HSE06+D3(BJ) run on C2N2O3 (space group Pnma) finished: ΔH_f = 0.57 eV/atom